Computed values

HSE06 predicts that Rb<sub>2</sub>Cu(H<sub>2</sub>P<sub>2</sub>O<sub>7</sub>)<sub>2</sub>·2H<sub>2</sub>O [P-1, #2] has an ion-clamped dielectric constant of 2.26, an index of refraction of 1.50, a Δn of 0.041, an electronic zero-frequency reflectivity R(0) of 0.040 and an α<sub>e</sub> of 26.7 Å³ per formula unit.